compound, space group, system, method, result
BeRuFe3V2Si, Pmm2, "u: 1.0, j: 0.1, double counting: fixed, bands: pbesol, kelvin: 600", "PBEsol+DMFT at 600 K with U = 1 eV, J = 0.1 eV and a fixed double counting, paramagnetic", paramagnet's gap by DMFT 0.0 eV; paramagnet's largest lasting local moment along one axis by DMFT 0.03 μB; largest instantaneous local moment along one axis by DMFT 1.55 μB
In2CoY, Imma, -, "r2SCAN+DMFT at 600 K with a fixed double counting, paramagnetic", paramagnet's gap by DMFT 0.0 eV; largest instantaneous local moment along one axis by DMFT 1.56 μB; paramagnet's largest lasting local moment along one axis by DMFT 0.73 μB
VPd5, P4/mmm, "double counting: fixed, bands: pbesol, kelvin: 600", "PBEsol+DMFT at 600 K with a fixed double counting, paramagnetic", "paramagnet's gap by DMFT 0.0 eV; mass enhancement by DMFT 1.50; electronic heat capacity coefficient γ by DMFT, per formula unit 12.9 mJ/(mol K²); paramagnet's largest lasting local moment along one axis by DMFT 0.87 μB; largest instantaneous local moment along one axis by DMFT 2.09 μB"
iron palladium (FePd), I4_1/amd, "double counting: fixed, bands: pbesol, kelvin: 600", "PBEsol+DMFT at 600 K with a fixed double counting, paramagnetic", paramagnet's gap by DMFT 0.0 eV; paramagnet's largest lasting local moment along one axis by DMFT 2.75 μB; largest instantaneous local moment along one axis by DMFT 2.90 μB